Computed values

gas-phase ion-pair formation e⁻ + ZrCl(OEt) → ZrCl⁺ + OEt⁻ + e⁻; r²SCAN-D4//ωB97X-D3(BJ) (remark: not checked against measurements; a ground state's spin is unsure); 0 K thermochemical limit for the reaction 10.15 eV